Simulation summary

Q: What does r2SCAN give for RbNb₂O₄ in #25?
A: The net moment is 0.00 μB per atom.

Q: What does PBE give for Ba₂EuNbO₆ in #225?
A: The net moment is 0.60 μB per atom.

Q: What does PBE give for LiAg₂Ge in #225?
A: The net moment is 0.00 μB per atom.

Task: estimate the r2SCAN+U result for FeNbV₂O₈ in #65.
Answer: net moment 0.00 μB per atom

Q: What does r2SCAN give for ν-samarium borate (remark: 4f moments left out)?
A: The net moment is 0.00 μB per atom.

Task: estimate the r2SCAN result for SrSnSiO5 in C2/c.
Answer: net moment 0.00 μB per atom

Q: What does r2SCAN give for Ni₈H in #164?
A: The net moment is 0.00 μB per atom.

Q: What does HSE06 give for Lu4Ag3F15 in P-6?
A: The net moment is 0.00 μB per atom.

Task: estimate the r2SCAN result for PaU₂Sb₂N₃ in #129 (remark: the magnetic order is undecided).
Answer: net moment 0.49 μB per atom

Task: estimate the r2SCAN+rVV10 result for Ga₃Te₄I₂Br₉ in #1.
Answer: net moment 0.00 μB per atom

Q: What does PBE give for AgCu₃SiS₄ in #215?
A: The net moment is 0.00 μB per atom.

Q: What does r2SCAN+U give for Li₂MnO₃ in #166?
A: The net moment is 0.50 μB per atom.

Q: What does r2SCAN give for ZrNiGa in P-62m?
A: The net moment is 0.00 μB per atom.

Q: What does r2SCAN give for Fe₂Te₃Se in #148?
A: The net moment is 0.20 μB per atom.

Q: What does r2SCAN+D4 give for IrMo2Te4I3 in P312?
A: The net moment is 0.00 μB per atom.

Q: What does r2SCAN give for Tl₃CrWCl₉ in #160?
A: The net moment is 0.00 μB per atom.